Hf2TiTe2 (I4/mmm); r2SCAN+D4; formation energy from the elements: -0.70 eV per atom
ZrTi3Si2 (Fmm2); DFT-r2SCAN; formation energy from the elements: -0.70 eV per atom
As6S5 (P1); r2SCAN+rVV10; formation energy from the elements: -0.12 eV per atom
LaGa6 (Cmcm); DFT-r2SCAN; formation energy from the elements: -0.42 eV per atom
Mg2CdAs2 (P6_3mc); DFT-r2SCAN; formation energy from the elements: -0.56 eV per atom
Sr23CePoTe7O48 (P-1); r2SCANh; formation energy from the elements: -2.54 eV per atom
cubic double perovskite Sr2MgMoO6; DFT-r2SCAN; formation energy from the elements: -2.89 eV per atom
ScMg2Rh2 (I4/mmm); DFT-r2SCAN; formation energy from the elements: -0.70 eV per atom
HfTaC2 (P63/mmc); DFT-r2SCAN; formation energy from the elements: -0.85 eV per atom
2H-AuAlO2; DFT-r2SCAN; formation energy from the elements: -2.08 eV per atom
LiY2AgTe4 (P2/m); r2SCAN+rVV10; formation energy from the elements: -1.30 eV per atom
Y16MnGa15O48 (P-1); r2SCANh; formation energy from the elements: -3.02 eV per atom